DFT results

Formula & Case & Theory & TS bond length of the W–F bond that is cleaved [Å] & Lower bound on the imaginary mode frequency at the first-order saddle point [cm⁻¹] \\
\hline
bare Au(111) & reaction WF6 → WF5* + F* (dissociative adsorption), 1.16 nm² cell & r2SCAN+rVV10 & 3.17 & 76 \\